MVS run on ZrB12 (zirconium boride) [Fm-3m, No. 225], (001) face, film thickness 3.7 Å finished: work function = 6.24 eV